Calculated properties

A sheet of Al4In2TeSe3S2 was studied in PBEsol (remark: doubtful: the cell and its end members may not have kept one structure), where its mixing enthalpy ΔH_mix with respect to In6TeSe3S2 and Al6TeSe3S2 in the same 2D structure equals -16.11 meV per atom.